Compound; Symmetry; Functional; Result
Sr2CoO4; I4/mmm; r2SCAN+U; "density 5.38 g cm⁻³; ΔE vs. competing phases 6 meV/atom; total DOS at the Fermi energy 0.09 per eV per atom"
Cd3MnS4; P3m1; r2SCAN meta-GGA; "density 4.42 g cm⁻³; ΔE vs. competing phases 12 meV/atom; cohesive energy E_c 3.16 eV atom⁻¹"
PuAsSe; P4/nmm; DFT (PBEsol); "density 10.46 g cm⁻³; total DOS at the Fermi energy 1.54 per eV per atom"
Ga3Al5O12; R3; r2SCAN meta-GGA; "density 5.00 g cm⁻³; ΔE vs. competing phases 14 meV/atom; cohesive energy E_c 5.86 eV atom⁻¹"